1. Ag₃AlGa₂S₆ (space group P31m): rev-vdW-DF2 (remark: doubtful: it includes the strain energy of another functional's geometry) enthalpy of mixing ΔH_mix from the P3m1 end members AgAlS₂ and AgGaS₂ 1.662 meV per atom